Relaxed structures from a DFT study of Ta on Si's site at the 90° Shockley partial in Si (Fd-3m)

They can include metastable forms and reference structures, such as a clean host or a free molecule. Learned potentials proposed many of the starting structures, and made any amorphous part.

The defect in the dipole's cell (Si575Ta, net moment 1 μB), relaxed in r2SCAN:
576
Lattice="18.8433 -18.9121 -0.0004 21.0148 18.9121 -0.0003 0 0 15.3992" pbc="T T T"
Si 23.085 -12.993 0.047
Si 18.675 -12.201 0.043
Si 25.257 -12.159 0.038
Si 11.932 -9.848 0.038
Si 18.641 -9.841 0
Si 14.17 -9.047 0.004
Si 26.267 9.032 0.023
Si 21.787 9.848 0.003
Si 28.498 9.855 0.042
Si 15.163 12.175 0.03
Si 21.752 12.209 0.041
Si 17.338 13.003 0.039
Si 21.008 -16.153 0.104
Si 16.56 -15.348 0.092
Si 16.461 -12.987 0.051
Si 7.474 -6.657 0.058
Si 9.704 -5.786 0.052
Si 9.693 -3.37 0.072
Si 31.803 -2.917 0.09
Si 5.064 -2.749 0.113
Si 35.364 2.761 0.104
Si 8.649 2.898 0.13
Si 30.739 3.375 0.074
Si 4.341 3.567 0.104
Si 30.726 5.792 0.051
Si 32.956 6.665 0.055
Si 23.967 12.995 0.053
Si 17.236 15.356 0.093
Si 23.867 15.356 0.095
Si 19.414 16.161 0.098
Si 37.945 -0.392 0.185
Si 2.478 0.401 0.195
Si 35.688 0.403 0.24
Si 4.736 -0.393 0.264
Si 31.458 -0.626 0.42
Si 9.09 0.619 0.536
Si 29.27 -0.6 1.347
Si 11.36 0.631 1.427
Si 15.745 -0.392 1.692
Si 26.372 -5.919 1.84
Si 26.432 -3.577 1.804
Si 13.147 -3.471 1.827
Si 19.894 -3.543 1.83
Si 28.64 -2.852 1.786
Si 22.135 -2.752 1.824
Si 15.448 -2.738 1.821
Si 22.465 -0.406 1.798
Si 18.009 0.396 1.757
Si 24.772 0.371 1.768
Si 18.29 2.745 1.819
Si 11.778 2.913 1.785
Si 20.528 3.547 1.835
Si 13.992 3.602 1.803
Si 14.053 5.941 1.841
Si 15.297 -9.835 1.933
Si 21.948 -9.846 1.919
Si 28.52 -9.795 1.862
Si 17.528 -9.054 1.92
Si 24.144 -9.039 1.907
Si 30.728 -6.769 1.851
Si 17.558 -6.691 1.878
Si 24.164 -6.694 1.867
Si 13.085 -5.851 1.883
Si 19.791 -5.904 1.869
Si 24.992 2.726 1.855
Si 27.311 3.4 1.877
Si 27.372 5.816 1.929
Si 20.635 5.907 1.872
Si 16.26 6.707 1.866
Si 22.87 6.693 1.886
Si 9.687 6.801 1.86
Si 16.279 9.051 1.904
Si 22.901 9.058 1.923
Si 11.899 9.824 1.859
Si 25.132 9.843 1.937
Si 18.476 9.855 1.917
Si 17.696 -16.143 2.026
Si 19.893 -15.351 2.021
Si 13.099 -13.012 1.985
Si 19.788 -12.995 1.974
Si 15.324 -12.207 1.97
Si 21.986 -12.2 1.965
Si 10.818 -9.024 1.965
Si 10.826 -6.619 1.965
Si 32.909 -5.972 1.961
Si 6.317 -5.887 1.987
Si 32.844 -3.64 2.037
Si 6.243 -3.514 2.024
Si 34.978 -2.755 2.026
Si 8.464 -2.648 2.033
Si 31.968 2.661 2.027
Si 5.439 2.768 2.04
Si 34.186 3.526 2.016
Si 7.568 3.661 2.043
Si 7.509 5.992 1.969
Si 29.62 6.624 1.974
Si 29.612 9.032 1.966
Si 18.438 12.209 1.958
Si 25.106 12.215 1.972
Si 20.636 13.002 1.971
Si 20.53 15.358 2.016
Si 22.728 16.15 2.027
Si 1.407 -0.401 2.113
Si 39.012 0.408 2.107
Si 34.621 -0.405 2.19
Si 5.804 0.421 2.212
Si 32.339 0.319 2.35
Si 8.085 -0.31 2.395
Ta 27.624 0.642 2.778
Si 12.375 -0.302 3.421
Si 14.67 0.409 3.593
Si 29.62 -3.723 3.729
Si 25.341 -2.866 3.736
Si 12.024 -2.643 3.744
Si 19.086 -0.401 3.685
Si 21.344 0.406 3.701
Si 14.999 2.753 3.72
Si 17.223 3.541 3.746
Si 10.775 3.76 3.736
Si 25.225 -9.826 3.838
Si 20.843 -9.068 3.84
Si 27.421 -9.049 3.789
Si 14.202 -6.657 3.812
Si 20.86 -6.718 3.801
Si 27.419 -6.73 3.77
Si 29.629 -6.031 3.763
Si 16.455 -5.896 3.798
Si 23.069 -5.936 3.791
Si 23.134 -3.598 3.759
Si 16.55 -3.534 3.753
Si 18.811 -2.751 3.752
Si 25.668 -0.57 3.791
Si 21.615 2.757 3.756
Si 23.879 3.541 3.772
Si 17.326 5.898 3.786
Si 23.977 5.905 3.807
Si 10.781 6.065 3.773
Si 12.998 6.748 3.77
Si 19.541 6.699 3.8
Si 26.232 6.668 3.83
Si 12.998 9.07 3.785
Si 19.571 9.058 3.837
Si 15.196 9.84 3.832
Si 16.555 -15.351 3.943
Si 16.455 -12.993 3.902
Si 23.084 -12.994 3.897
Si 18.669 -12.21 3.893
Si 25.256 -12.159 3.888
Si 18.63 -9.853 3.851
Si 11.945 -9.826 3.889
Si 14.18 -9.034 3.854
Si 7.475 -6.654 3.907
Si 9.706 -5.785 3.902
Si 9.694 -3.369 3.922
Si 28.551 2.66 3.887
Si 30.814 3.458 3.94
Si 30.762 5.846 3.914
Si 32.98 6.697 3.908
Si 26.262 9.053 3.854
Si 21.787 9.849 3.851
Si 28.498 9.858 3.89
Si 15.164 12.173 3.877
Si 21.753 12.209 3.89
Si 17.337 13.004 3.887
Si 23.968 12.996 3.902
Si 17.236 15.357 3.939
Si 23.868 15.357 3.944
Si 19.414 16.161 3.948
Si 21.008 -16.153 3.955
Si 31.735 -2.837 3.951
Si 5.065 -2.749 3.962
Si 37.94 -0.393 4.039
Si 2.479 0.401 4.044
Si 35.359 2.758 3.956
Si 8.649 2.898 3.98
Si 4.341 3.566 3.954
Si 4.737 -0.393 4.113
Si 35.681 0.402 4.096
Si 31.189 -0.552 4.281
Si 9.092 0.62 4.386
Si 28.787 -0.412 4.888
Si 11.362 0.631 5.276
Si 28.584 -2.747 5.55
Si 15.746 -0.392 5.543
Si 22.35 -0.395 5.647
Si 18.01 0.396 5.607
Si 24.584 0.396 5.617
Si 11.778 2.912 5.635
Si 28.52 -9.795 5.711
Si 30.728 -6.772 5.693
Si 17.553 -6.693 5.731
Si 24.158 -6.704 5.721
Si 19.784 -5.907 5.722
Si 26.366 -5.94 5.698
Si 13.086 -5.849 5.733
Si 26.428 -3.607 5.658
Si 13.148 -3.469 5.678
Si 19.881 -3.548 5.688
Si 15.448 -2.738 5.672
Si 22.112 -2.749 5.682
Si 18.289 2.744 5.668
Si 24.985 2.736 5.679
Si 20.526 3.549 5.684
Si 27.279 3.526 5.697
Si 13.993 3.601 5.653
Si 14.053 5.94 5.69
Si 20.634 5.908 5.721
Si 16.26 6.706 5.715
Si 22.868 6.698 5.735
Si 9.687 6.8 5.709
Si 11.9 9.821 5.708
Si 13.101 -13.008 5.839
Si 19.787 -12.997 5.825
Si 15.325 -12.206 5.823
Si 21.984 -12.203 5.817
Si 21.945 -9.85 5.771
Si 15.296 -9.835 5.785
Si 17.526 -9.056 5.772
Si 10.819 -9.016 5.816
Si 24.141 -9.045 5.76
Si 10.828 -6.614 5.816
Si 32.904 -5.96 5.796
Si 6.318 -5.886 5.837
Si 27.34 5.892 5.761
Si 7.51 5.992 5.819
Si 29.606 6.645 5.822
Si 16.28 9.05 5.752
Si 29.614 9.045 5.819
Si 22.9 9.061 5.771
Si 25.133 9.843 5.785
Si 18.477 9.855 5.766
Si 18.438 12.21 5.806
Si 25.107 12.216 5.82
Si 20.637 13.001 5.82
Si 17.696 -16.144 5.875
Si 19.893 -15.352 5.872
Si 32.835 -3.624 5.853
Si 6.244 -3.514 5.874
Si 34.973 -2.755 5.868
Si 8.465 -2.648 5.883
Si 31.985 2.677 5.89
Si 5.44 2.768 5.89
Si 34.2 3.532 5.877
Si 7.569 3.66 5.893
Si 20.531 15.358 5.865
Si 22.729 16.15 5.876
Si 1.408 -0.402 5.963
Si 34.57 -0.413 6.018
Si 39.014 0.408 5.956
Si 5.806 0.421 6.062
Si 8.087 -0.31 6.245
Si 32.266 0.315 6.153
Si 28.006 0.323 7.135
Si 12.376 -0.301 7.272
Si 14.671 0.41 7.445
Si 29.609 -3.67 7.499
Si 25.733 -0.401 7.464
Si 27.426 -9.05 7.641
Si 27.428 -6.731 7.621
Si 29.627 -5.992 7.583
Si 23.092 -5.894 7.639
Si 16.542 -3.539 7.607
Si 23.192 -3.539 7.602
Si 18.801 -2.753 7.609
Si 25.411 -2.747 7.566
Si 12.024 -2.642 7.595
Si 19.058 -0.4 7.554
Si 21.301 0.41 7.572
Si 28.395 2.649 7.593
Si 15 2.754 7.571
Si 21.609 2.759 7.608
Si 17.224 3.54 7.597
Si 23.876 3.544 7.607
Si 10.777 3.76 7.586
Si 17.326 5.896 7.635
Si 10.782 6.065 7.622
Si 12.999 6.747 7.62
Si 12.999 9.069 7.633
Si 23.085 -12.994 7.747
Si 18.674 -12.203 7.744
Si 25.258 -12.159 7.738
Si 11.931 -9.845 7.739
Si 18.638 -9.843 7.702
Si 25.228 -9.826 7.688
Si 20.852 -9.052 7.691
Si 14.169 -9.046 7.705
Si 14.195 -6.665 7.664
Si 20.879 -6.695 7.651
Si 16.448 -5.902 7.651
Si 23.974 5.909 7.656
Si 19.541 6.699 7.65
Si 26.223 6.694 7.683
Si 19.572 9.057 7.686
Si 26.254 9.069 7.715
Si 15.196 9.844 7.677
Si 21.787 9.849 7.701
Si 28.495 9.865 7.742
Si 15.16 12.18 7.715
Si 21.753 12.209 7.739
Si 17.336 13.005 7.734
Si 21.009 -16.154 7.804
Si 16.563 -15.349 7.796
Si 16.46 -12.989 7.753
Si 7.475 -6.65 7.759
Si 9.706 -5.783 7.753
Si 9.695 -3.367 7.773
Si 31.757 -2.871 7.794
Si 5.066 -2.749 7.812
Si 35.369 2.76 7.808
Si 8.651 2.898 7.83
Si 30.726 3.385 7.765
Si 4.342 3.566 7.804
Si 30.722 5.801 7.754
Si 32.953 6.669 7.756
Si 23.969 12.995 7.752
Si 17.234 15.358 7.783
Si 23.87 15.355 7.793
Si 19.412 16.161 7.794
Si 37.926 -0.395 7.876
Si 2.483 0.401 7.892
Si 35.658 0.398 7.921
Si 4.74 -0.393 7.962
Si 31.313 -0.59 8.173
Si 9.092 0.619 8.237
Si 29.033 -0.598 9.015
Si 11.363 0.63 9.128
Si 28.64 -2.876 9.442
Si 15.736 -0.392 9.401
Si 24.669 0.404 9.414
Si 30.723 -6.754 9.523
Si 26.368 -5.921 9.538
Si 26.431 -3.583 9.494
Si 13.145 -3.471 9.529
Si 19.895 -3.543 9.533
Si 15.444 -2.739 9.526
Si 22.13 -2.738 9.523
Si 22.408 -0.389 9.47
Si 17.995 0.398 9.472
Si 18.286 2.746 9.521
Si 24.977 2.748 9.528
Si 11.78 2.912 9.486
Si 27.277 3.486 9.529
Si 13.994 3.601 9.505
Si 20.524 3.551 9.537
Si 14.054 5.941 9.541
Si 11.897 9.834 9.547
Si 15.295 -9.837 9.634
Si 21.948 -9.846 9.62
Si 28.522 -9.797 9.562
Si 17.527 -9.054 9.621
Si 24.144 -9.039 9.608
Si 17.557 -6.691 9.58
Si 24.164 -6.695 9.566
Si 32.91 -5.975 9.646
Si 13.083 -5.851 9.584
Si 19.789 -5.902 9.571
Si 20.632 5.91 9.574
Si 27.341 5.866 9.592
Si 16.262 6.705 9.564
Si 22.866 6.698 9.586
Si 9.689 6.799 9.56
Si 16.281 9.05 9.597
Si 22.899 9.062 9.623
Si 18.478 9.853 9.616
Si 25.129 9.851 9.643
Si 17.7 -16.143 9.726
Si 19.896 -15.35 9.722
Si 13.095 -13.013 9.685
Si 19.79 -12.994 9.674
Si 15.322 -12.207 9.671
Si 21.987 -12.2 9.666
Si 10.815 -9.022 9.665
Si 10.826 -6.617 9.666
Si 6.317 -5.885 9.689
Si 32.846 -3.644 9.704
Si 6.243 -3.513 9.725
Si 34.978 -2.757 9.717
Si 8.464 -2.647 9.734
Si 31.962 2.666 9.72
Si 5.441 2.768 9.74
Si 34.184 3.527 9.716
Si 7.569 3.66 9.742
Si 7.511 5.992 9.669
Si 29.599 6.633 9.667
Si 29.611 9.037 9.666
Si 18.439 12.208 9.654
Si 25.104 12.22 9.676
Si 20.638 13 9.669
Si 20.531 15.356 9.712
Si 22.73 16.147 9.725
Si 1.407 -0.404 9.805
Si 39.013 0.407 9.792
Si 34.613 -0.409 9.881
Si 5.805 0.42 9.912
Si 32.331 0.324 10.037
Si 8.086 -0.31 10.095
Si 12.374 -0.302 11.126
Si 28.049 0.321 11.055
Si 25.762 -0.397 11.302
Si 14.668 0.41 11.303
Si 29.647 -3.732 11.397
Si 23.204 -3.531 11.447
Si 25.426 -2.74 11.415
Si 12.022 -2.644 11.446
Si 19.086 -0.4 11.396
Si 21.344 0.406 11.405
Si 28.406 2.653 11.441
Si 15 2.754 11.423
Si 10.776 3.76 11.436
Si 25.228 -9.825 11.536
Si 20.855 -9.049 11.539
Si 27.423 -9.046 11.488
Si 14.197 -6.665 11.513
Si 20.885 -6.691 11.499
Si 27.425 -6.725 11.466
Si 29.64 -6.038 11.451
Si 16.451 -5.9 11.499
Si 23.099 -5.888 11.486
Si 16.55 -3.537 11.455
Si 18.812 -2.751 11.455
Si 21.614 2.757 11.457
Si 17.225 3.542 11.451
Si 23.875 3.545 11.459
Si 17.326 5.899 11.488
Si 23.976 5.907 11.506
Si 10.781 6.065 11.473
Si 19.543 6.697 11.505
Si 26.23 6.672 11.525
Si 12.996 6.755 11.467
Si 12.995 9.08 11.479
Si 19.571 9.057 11.539
Si 15.198 9.835 11.525
Si 16.559 -15.347 11.642
Si 16.46 -12.987 11.601
Si 23.086 -12.993 11.597
Si 18.675 -12.201 11.593
Si 25.258 -12.159 11.587
Si 11.931 -9.846 11.588
Si 18.64 -9.841 11.55
Si 14.17 -9.046 11.554
Si 7.474 -6.655 11.608
Si 9.704 -5.786 11.603
Si 9.693 -3.37 11.623
Si 31.781 -2.891 11.65
Si 30.735 3.384 11.613
Si 30.722 5.799 11.601
Si 32.953 6.667 11.604
Si 26.258 9.053 11.561
Si 21.788 9.846 11.555
Si 28.495 9.858 11.591
Si 15.167 12.166 11.564
Si 21.752 12.207 11.592
Si 17.34 13.001 11.583
Si 23.968 12.993 11.608
Si 17.24 15.353 11.631
Si 23.867 15.355 11.647
Si 19.417 16.16 11.642
Si 21.01 -16.153 11.654
Si 5.063 -2.749 11.662
Si 37.954 -0.393 11.725
Si 2.476 0.4 11.74
Si 35.362 2.761 11.652
Si 8.649 2.898 11.68
Si 4.343 3.567 11.654
Si 4.735 -0.394 11.811
Si 35.703 0.406 11.772
Si 31.345 -0.61 12.026
Si 9.089 0.62 12.087
Si 29.076 -0.62 12.901
Si 11.358 0.631 12.978
Si 26.438 -3.583 13.345
Si 28.652 -2.89 13.307
Si 15.753 -0.393 13.25
Si 22.433 -0.391 13.321
Si 18.022 0.394 13.32
Si 24.699 0.402 13.265
Si 11.778 2.913 13.336
Si 28.52 -9.795 13.411
Si 30.73 -6.769 13.395
Si 17.56 -6.69 13.428
Si 24.166 -6.693 13.415
Si 13.084 -5.852 13.433
Si 19.793 -5.9 13.419
Si 26.372 -5.922 13.388
Si 13.147 -3.471 13.378
Si 19.902 -3.541 13.381
Si 15.447 -2.738 13.373
Si 22.14 -2.738 13.37
Si 18.294 2.744 13.373
Si 24.983 2.745 13.375
Si 20.534 3.543 13.392
Si 27.281 3.474 13.383
Si 13.991 3.605 13.353
Si 14.051 5.946 13.389
Si 20.638 5.904 13.427
Si 27.348 5.853 13.444
Si 16.259 6.709 13.416
Si 22.875 6.689 13.442
Si 9.687 6.801 13.409
Si 11.9 9.824 13.408
Si 13.098 -13.012 13.534
Si 19.789 -12.994 13.523
Si 15.324 -12.206 13.52
Si 21.987 -12.199 13.515
Si 15.297 -9.836 13.483
Si 21.949 -9.844 13.469
Si 17.528 -9.053 13.47
Si 10.816 -9.024 13.514
Si 24.145 -9.037 13.457
Si 10.826 -6.619 13.515
Si 32.92 -5.994 13.496
Si 6.316 -5.888 13.539
Si 7.51 5.992 13.518
Si 29.603 6.628 13.517
Si 29.612 9.033 13.516
Si 16.278 9.053 13.452
Si 22.902 9.054 13.477
Si 25.137 9.83 13.497
Si 18.476 9.855 13.467
Si 18.436 12.21 13.507
Si 25.108 12.207 13.528
Si 20.636 13.001 13.52
Si 17.697 -16.142 13.574
Si 19.894 -15.35 13.57
Si 32.869 -3.67 13.553
Si 6.241 -3.515 13.575
Si 34.992 -2.762 13.567
Si 8.462 -2.649 13.583
Si 31.967 2.666 13.57
Si 5.44 2.768 13.59
Si 34.188 3.53 13.567
Si 7.569 3.661 13.592
Si 20.528 15.358 13.565
Si 22.727 16.15 13.577
Si 1.408 -0.401 13.661
Si 34.653 -0.41 13.717
Si 39.015 0.409 13.652
Si 5.802 0.42 13.761
Si 8.083 -0.311 13.945
Si 32.391 0.331 13.854
Si 28.095 0.279 14.935
Si 12.374 -0.302 14.971
Si 14.668 0.411 15.143
Si 25.8 -0.409 15.159
Si 27.423 -9.047 15.338
Si 20.885 -6.691 15.348
Si 27.425 -6.726 15.318
Si 29.638 -6.026 15.313
Si 16.451 -5.901 15.348
Si 23.101 -5.889 15.336
Si 29.646 -3.714 15.275
Si 16.55 -3.538 15.303
Si 23.205 -3.533 15.297
Si 18.812 -2.752 15.301
Si 25.43 -2.746 15.269
Si 12.023 -2.644 15.294
Si 19.107 -0.404 15.253
Si 21.381 0.394 15.268
Si 28.418 2.625 15.295
Si 21.626 2.748 15.315
Si 14.999 2.756 15.269
Si 17.223 3.542 15.297
Si 23.893 3.527 15.317
Si 10.775 3.761 15.286
Si 17.325 5.899 15.336
Si 10.78 6.066 15.322
Si 12.997 6.75 15.32
Si 12.997 9.072 15.336
Si 25.227 -9.825 15.386
Si 20.855 -9.049 15.389
Si 14.197 -6.666 15.362
Si 23.986 5.892 15.366
Si 26.248 6.636 15.394
Si 19.541 6.699 15.351
Si 19.571 9.058 15.387
Si 15.196 9.841 15.383
